{"compound": "gallium nitride GaN", "system": "As_N–V_N pair, ground-state structure at each charge state q", "method": "DD-r2SCAN", "remark": "not checked against measurements", "lowest principal value of the elastic dipole tensor for q = -1, EF = E_VBM (positive = expansive) [eV]": 8.6, "elastic dipole tensor, middle principal component, q = -1, EF at VBM, positive if the defect expands the lattice [eV]": 16.0, "highest principal component of the elastic dipole tensor, P_max (charge state -1, Fermi level at the valence band maximum, positive for expansion of the host) [eV]": 34.5}
{"compound": "alpha-MoSi2", "space_group": "I4/mmm", "system": "Ga on Si's site", "method": "RPBE", "remark": "not checked against measurements", "minimum principal component of the elastic dipole tensor (positive = expansive) [eV]": 1.4, "intermediate eigenvalue of the elastic dipole tensor (positive for lattice expansion) [eV]": 1.4, "largest principal value of the elastic dipole tensor (positive for lattice expansion) [eV]": 7.8}